Calculated properties

We ran r2SCAN meta-GGA on WSO6 (space group P4mm) (remark: doubtful) and found that its hole effective mass m_h* harmonically averaged over directions is 1.430 mₑ.

We ran PET-OMat-S (machine-learned potential) on trigonal PtTa₄C₄Sn (space group P3m1) and found that its mean atomic volume is 16.0 Å3/atom.